{"formula": "a-InGaZnO4 cooled at a rate of 270 × 10¹² K/s", "case": "O atom (bonded to 1 Ga and 2 Zn; 2.02 Å from the defect) at interstitial H (charge +1; as a hydroxyl; nearest metals Zn at 2.6 Å, Ga at 2.7 Å, In at 2.7 Å, Zn at 2.7 Å and Zn at 2.8 Å)", "xc": "r2SCAN", "remark": "not checked against measurements; a learned potential made the glass; without the cell's charged background, about 0.2 eV higher per unit of positive charge; with the core hole its sign may differ", "initial-state ΔBE(O 1s) vs. the O mean in the defect-free film [eV]": 0.12, "change in the atom's initial-state O 1s binding energy on introducing the defect [eV]": 0.28}